{"compound": "Ba4Hf3S10", "space_group": "I4/mmm", "method": "G0W0@r2SCAN", "offset of the lowest direct bandgap above the fundamental bandgap in one-shot GW before excitonic corrections [eV]": 0.37}